DFT results

Task: estimate the RPBE ΔSCF on r2SCAN+rVV10 geometries result for a surface Cu atom (bonded to 9 Cu, and to N of the adsorbate; 0.2 Å above the adsorbate-free surface's top heavy atom) beside intact adsorbed HNMe2 on bare Cu(111) (coverage 1.14 per nm²) (remark: its lab check passed, but had no case like this).
Answer: Cu 2p3/2 XPS peak position on a Fermi-referenced binding-energy scale calibrated with one measured line 932.49 eV and ΔEB(Cu 2p3/2) relative to the substrate line -0.32 eV